First-principles data

Crystal  Case  Functional  Remark  Result
amorphous indium gallium zinc oxide with an atomic ratio of In:Ga:Zn = 4:2:3  O atom (bonded to 1 In and 2 Zn; to 1 In, 1 Ga and 2 Zn without the defect; 2.81 Å from the defect) at an O vacancy holding one H (charge -1; as H on metal; the missing O was bonded to 1 In, 1 Ga and 1 Zn; nearest metals Ga at 1.8 Å, Zn at 2.5 Å, In at 2.6 Å, Zn at 3.0 Å and In at 3.5 Å)  LAK on r2SCAN geometries  such values missed their lab check; a learned potential made the glass; it may ionize in a larger cell; metals trap two of the electrons, and in HSE06 such forms are almost never as stable as charge +1  electric quadrupole coupling constant C_Q of the O-17 nucleus 3.54 MHz
the reaction CHCHCCH* → CHCCH* + CH* on Mo/Si-terminated tetragonal MoSi2(110)  -  harmonic transition-state theory on RPBE//rev-vdW-DF2  -  decadic logarithm of the forward rate coefficient in s⁻¹ at 200 °C -1.9; decadic logarithm of the forward rate coefficient in s⁻¹ at 300 °C 0.9; decadic logarithm of the forward rate coefficient in s⁻¹ at 400 °C 2.8; common logarithm of the rate constant of the back reaction in s⁻¹ per site, at 300 °C and unit coverages -3.0
gaseous IrFCl  name: chlorofluoroiridium  binary-encounter-Bethe (BEB) theory on G0W0 levels//ωB97X-D3(BJ)  not checked against measurements  k_ion (Maxwellian electrons, k_BT = 2 eV) 1.8e-16 m³/s; k_ion (Maxwellian electrons, k_BT = 3 eV) 1.7e-15 m³/s; k_ion (Maxwellian electrons, k_BT = 5 eV) 1.2e-14 m³/s; k_ion (Maxwellian electrons, k_BT = 10 eV) 6.6e-14 m³/s
180° wall with an (010) wall plane in the polar o-phase (Pca2_1) of Zr0.875Ti0.125O2  with the tetragonal pattern reversed and the polar layers in register, which is locally Pbca, one random arrangement of 168 sites  r2SCAN+rVV10  not checked against measurements  domain wall energy per unit area -2 mJ/m²; mean domain wall migration barrier (flat wall, one step, oxygen crossing the cation layer) 173 mJ/m²
In-substituted polar orthorhombic ZrO2 with In on 6.25% of cation sites and 1.56% of the O sites vacant to compensate it  (111) film at -2% biaxial strain, one quasi-random Zr30In2O63 cell, uniform polarization reversal with the polar and spacer layers swapping roles  DFT (PBEsol)  the same calculation in r2SCAN+rVV10 missed its lab check; real films switch at far lower fields  forward-switching intrinsic E_c, from the steepest gradient of the energy–polarization path 6.9 MV/cm; backward intrinsic coercive field (maximum-slope estimate from the switching path) 4.9 MV/cm
α-gallium nitride  nearest-neighbor Fe_{Ga}–P_{N} pair, charge -1, spin 2, about Cs symmetry, nucleus: Ga with 3 N at 1.95 Å and 1 P at 2.20 Å, 3.75 Å from the atom with the most spin  hybrid DFT (HSE06)  -  C_Q(⁶⁹Ga) -11.2 MHz; η_Q 0.24; Voronoi atomic spin population ρ 0.005 electrons; s-projected spin magnetization within the atom's PAW sphere -0.002 electrons; l = 1 component of the spin population in the atom's PAW sphere -0.001 electrons; atomic d spin population ρ_d (PAW sphere) 0.002 electrons
non-crystalline Ga-Zn oxide of metal composition Ga:Zn = 1:1  Ga atom (bonded to 4 O; to 5 O without the defect; 1.95 Å from the defect) at an O vacancy (charge +2; the missing O was bonded to 2 Ga and 1 Zn; nearest metals Ga at 1.9 Å, Zn at 2.0 Å, Ga at 2.7 Å, Ga at 3.3 Å and Zn at 3.4 Å)  LAK on r2SCAN geometries  such values missed their lab check; a learned potential made the glass  ⁷¹Ga NMR quadrupolar coupling parameter C_Q -21.9 MHz
phosphorus occupying aluminum sites at a Σ7 (321)/[-111] symmetrical tilt boundary in RuAl with the CsCl structure  3.0 solute atoms per nm²  r2SCAN + Landauer transport  this method missed its lab check on pure metals' clean boundaries; may not be converged  solute-induced increase in specific grain boundary resistance -0.090 fΩ m²; Sharvin-corrected specific resistance 1.03 fΩ m²; ⟨R⟩, average electron reflection probability 58.4 %; Landauer G/A 0.5691 ×10¹⁵ S/m²